Computed values

GaClF2 (C2/m); HSE06+D3; formation energy: -2.2 eV per atom
Ti3Sn2N2 (R-3m); DFT (PBEsol); density: 6.85 g/cm³; energy above competing phases: 92 meV/atom; states at Fermi level: 0.70 per eV per atom
Zr2Ti2WC5 (C2/m); r2SCAN meta-GGA; bulk modulus: 270 GPa
BiSe (Cmcm); r2SCAN+D4; net magnetic moment: 0.0 μB per atom
RhIn13Bi13 (R3); r2SCAN+rVV10; bulk modulus: 34 GPa
Ti6Ga2O (Fm-3m); HSE06 hybrid DFT; computed band gap: 0.3 eV
Ba16ThSn15O48 (Fm-3m); B3LYP; formation energy: -2.4 eV per atom
LaPtAuSn2 (P21/m); r2SCAN meta-GGA; mean energy of a set of vacancies: 1.27 eV
Cs2GaAlTi2O8(100) slab (P21); r2SCAN meta-GGA (remark: may be polar); surface energy: 1.3 J/m²
NdAuTe (P4/nmm); r2SCAN+rVV10; formation energy: -1.2 eV per atom
CaMgS2 (R-3m), (10-14) surface; r2SCAN meta-GGA; surface energy: 0.5 J/m²
TaGeSb (P4/nmm); r2SCAN meta-GGA; formation energy: -0.2 eV per atom